Computed values

We ran HSE06 on r2SCAN geometries on an O atom (bonded to 2 Ga and 2 Zn at 1.85 to 2.15 Å) in amorphous gallium-zinc oxide (2:1 Ga:Zn) (defect-free, melt-quenched sample 3) (remark: such values missed their lab check; a learned potential made the glass) and found that its ¹⁷O C_Q is -2.65 MHz. When K interstitial close to the Si(001)/Si<sub>4</sub>O<sub>5</sub>N<sub>2</sub> interface (0.3 Å into the Si from interface 2, bonded to 1 H + 2 N + 6 O at charge +1, bonded to 1 H + 2 N + 2 O + 2 Si at charge -1) is calculated with HSE06 (remark: one site in one model; a metastable level; includes a wider rearrangement of the stack; this method missed its lab check; includes rebonding), the unrelaxed charge transition level (-1 → 0, initial-state geometry) with respect to the valence band top of Si is 0.94 eV, the lattice relaxation energy following the vertical -1 → 0 transition is 0.15 eV and the mass-weighted atomic displacement on charge capture or emission, ΔQ (0/-1) is 3.1 amu^½ Å. When the reaction 7/11 ZrSi2(s) + SiH3N(CH3)2(g) → 1/11 Si3N4(s) + 2 SiC(s) + 7/11 ZrN(s) + 9/2 H2(g) is calculated with optB88-vdW//rev-vdW-DF2 (remark: not checked against measurements), the reaction energy without zero-point or thermal corrections is -2.20 eV, the ΔG at 200 °C with each gas at 1 bar is -4.49 eV, the ΔG at 300 °C with each gas at 1 bar is -4.81 eV and the ΔG at 400 °C with each gas at 1 bar is -5.15 eV. When an Al-on-Si substitution adjacent to an Al-on-Si substitution in 4H-carborundum (4H polytype, charge -1, spin 1/2, on the hexagonal site of Si and the hexagonal site of Si, about Cs symmetry, nucleus: C with 4 Si at 1.88 to 1.89 Å, 3.0 Å from the atom with the most spin, mean of 2 alike) is calculated with HSE06, the A<sub>iso</sub>(¹³C) is 1.35 MHz, the ¹³C anisotropic hyperfine parameter b (A∥ = a + 2b) is 2.40 MHz, the Voronoi atomic spin population ρ is 0.019 electrons, the s-projected spin magnetization within the atom's PAW sphere is 0.001 electrons and the p-projected spin magnetization within the atom's PAW sphere is 0.013 electrons.